DFT results

dissociation of adsorbed SiI3CH2CHCH2 into adsorbed SiI2CH2CHCH2 and I on the Co/Si-terminated CoSi2(110) surface / harmonic transition-state theory on RPBE//rev-vdW-DF2 / log10 of the forward rate constant in s⁻¹ at 200 °C 6.1 / log10 of the forward rate constant in s⁻¹ at 300 °C 7.3 / log10 of the forward rate constant in s⁻¹ at 400 °C 8.1 / log₁₀(k_−1/s⁻¹), reverse step, per site with θ = 1 for each reacting adsorbate, T = 300 °C -5.3 / common logarithm of the reaction probability per molecule striking the surface from the gas at 300 °C -13.7
Sn monomer at an A step (square microfacet) on Pt(111) / transition-state theory on PBEsol (remark: the same calculation in r2SCAN+rVV10 missed its lab check on barriers) / single-path rate of adatom descent at the step via the hopping mechanism at 25 °C 950000 s⁻¹ / single-path rate of adatom descent at the step via the hopping mechanism at 100 °C 1.7e+07 s⁻¹ / single-path rate of adatom descent at the step via the hopping mechanism at 250 °C 4.6e+08 s⁻¹ / single-path rate of adatom descent at the step via the hopping mechanism at 400 °C 2.9e+09 s⁻¹
Ta4N3 (space group I4/mmm), Si on Ta's site, vacancy-ordered rock-salt structure, the lowest of the inequivalent sites / r²SCAN / partial charge on silicon from Bader analysis 0.42 e / atomic magnetic moment of silicon 0 μB / defect relaxation volume 1.8 Å³ / shortest Si-N interatomic distance 1.76 Å
a-SrTiO3, reaction Sr-O + HF → Sr-F + H-O of one molecule with one Sr-O bond, a single representative Sr–O bond, 2.59 Å, whose attacked Sr has 7 O nearest neighbours and whose leaving O has 1 Ti and 3 Sr at angles of 106°, 110° and 118° to it, initial bare state / r2SCAN+rVV10 (remark: a learned potential made the glass) / Bader charge on Sr at the site of attack 1.63 e / AIM charge on the departing oxygen atom -1.27 e